DFT results

* In2AsSb (space group R-3m): DFT (r2SCAN) (remark: without LO-TO splitting) highest optical phonon frequency at Γ 126 1/cm